Compound	Symmetry	Method	Result
Tb3CrSe6	Pnnm	r2SCAN meta-GGA	formation energy from the elements -1.9 eV atom⁻¹
Ba3MgRe2N6	P-3m1	r2SCAN meta-GGA	average Bader charge of Ba 1.48 e; average Bader charge of Mg 1.74 e; average Bader charge of Re 1.33 e; average Bader charge of N -1.47 e